Computed values

Crystal, Space group, System, Method, Remark, E_surf [J/m^2]
Y4N2S2Se(010) slab, C2/m, 7.6 Å thick film, HSE, -, 1.14
Hf2S3, C2/m, "(010) surface, 15.9 Å film", GGA-PBEsol, -, 0.80
ZnO(100) slab, Pnma, 19.8 Å thick film, r²SCAN+D3(BJ)-ATM, -, 1.06
NbPdSi(110) slab, Pnma, 4.9 Å thick film, HISS, doubtful: it includes the strain energy of another functional's geometry, 2.40
UWC2(001) slab, Pnma, 5.5 Å thick film, r²SCAN, -, 3.16
MgHg4STe4(100) slab, Imm2, 9.1 Å thick film, optB86b-vdW, doubtful: it includes the strain energy of another functional's geometry, 0.31
wurtsalt ZnZrN2(11-20) slab, -, 8.2 Å thick film, PET-MAD-S 1.6 (machine-learned potential), -, 1.65
LaPtAuAl2(100) slab, P4/nmm, 4.4 Å thick film, GGA-PBEsol, -, 1.27
Ca2AgIn, Fm-3m, "(110) surface, 10.5 Å film", LDA, doubtful: it includes the strain energy of another functional's geometry, 0.75
V5Ru2(100) slab, C2/m, 9.3 Å thick film, HISS, doubtful: it includes the strain energy of another functional's geometry, 3.60
LuVO3(001) slab, Pnma, 10.3 Å thick film, GGA-PBEsol, -, 1.59
LiIrF6(10-10) slab, R-3, 4.5 Å thick film, PET-OMat-S (machine-learned potential), -, 0.14
Sr2Ni2As2N(010) slab, C2/m, 5.9 Å thick film, HSE, doubtful: it includes the strain energy of another functional's geometry, 0.96
BaSrSbI(11-20) slab, R3m, 7.3 Å thick film, LDA, -, 0.72
CaY2Te3(11-20) slab, P-3m1, 6.5 Å thick film, HSE, doubtful: it includes the strain energy of another functional's geometry, 0.71
CuBiS2(10-10) slab, R-3m, 10.8 Å thick film, r²SCAN, -, 0.43